a-La2O3/a-SiO2 interface with a nearby oxygen vacancy, at a depth of 4.0 Å in amorphous La2O3 from interface 2, 4-fold coordinated by La | HSE06 (remark: one site in one model; a metastable level; the glass itself may hold the carrier; the defect moves or rebonds away from this site; not converged with the cell's size; a lower structure may be missing; this method missed its lab check; includes rebonding) | vertical trap level E_T − E_V(a-La2O3) for charge +2 → +1: 4.69 eV | vertical trap level E_T − E_V(a-La2O3) for charge +1 → +2: 2.14 eV | mass-weighted structural difference between the equilibrium geometries in charge states +2 and +1: 25.5 amu^½ Å